Computed values

- 3-hexyne adsorbed on Mo(110), with half a layer of O in threefold hollows (2×1), coverage 0.89 per nm², intact: rev-vdW-DF2 (remark: a bond of the surface opens) shortest C(adsorbate)-Mo(surface) bond length 2.17 Å